First-principles data

r²SCAN predicts that Ni$_{7}$GaAs$_{2}$Te$_{2}$ (I4/mmm) has a reflectance (λ = 450 nm) of 58 %, a reflectance (λ = 550 nm) of 64 %, a reflectance (λ = 633 nm) of 66 % and a reflectance (λ = 650 nm) of 67 %. r²SCAN gives NbCoIr intermetallic (P6$_{3}$/mmc) a reflectance (λ = 450 nm) of 56 %, a reflectance (λ = 550 nm) of 56 %, a reflectance (λ = 633 nm) of 58 % and a reflectance (λ = 650 nm) of 58 %. r²SCAN gives Ca$_{2}$NiCu$_{3}$Ga$_{4}$ intermetallic (P-4m2) a reflectance (λ = 450 nm) of 66 %, a reflectance (λ = 550 nm) of 68 %, a reflectance (λ = 633 nm) of 70 % and a reflectance (λ = 650 nm) of 70 %. r²SCAN gives zirconium germanide (Zr$_{5}$Ge$_{3}$) (I4/mcm) a reflectance (λ = 450 nm) of 43 %, a reflectance (λ = 550 nm) of 47 %, a reflectance (λ = 633 nm) of 48 % and a reflectance (λ = 650 nm) of 49 %. r²SCAN gives Ti$_{2}$VFe$_{3}$ intermetallic (P4/mmm) a reflectance (λ = 450 nm) of 48 %, a reflectance (λ = 550 nm) of 48 %, a reflectance (λ = 633 nm) of 52 % and a reflectance (λ = 650 nm) of 53 %. r²SCAN gives Pd6Cu5Se (Immm) a reflectance (λ = 450 nm) of 54 %, a reflectance (λ = 550 nm) of 59 %, a reflectance (λ = 633 nm) of 62 % and a reflectance (λ = 650 nm) of 63 %. r²SCAN gives Ca$_{2}$LaRhPt$_{2}$Pb$_{3}$ (Amm2) a reflectance (λ = 450 nm) of 48 %, a reflectance (λ = 550 nm) of 51 %, a reflectance (λ = 633 nm) of 53 % and a reflectance (λ = 650 nm) of 53 %. r²SCAN gives Sr$_{3}$Cu$_{2}$Zn$_{4}$ intermetallic (P-6m2) a reflectance (λ = 450 nm) of 63 %, a reflectance (λ = 550 nm) of 66 %, a reflectance (λ = 633 nm) of 68 % and a reflectance (λ = 650 nm) of 69 %.